Computed values

Task: estimate the PBEsol result for a (110) slab of MnFe₂PdNi₂ (about 7 Å thick (on the ordered crystal's own axes), with V for the outermost Mn) (remark: doubtful).
Answer: calculated VBM–CBM gap 0.00 eV

Task: estimate the r²SCAN+D3(BJ) result for a 2D slab of Sb₂SSeTe [Cm] (2 layers).
Answer: energy of cleavage 0.35 J/m2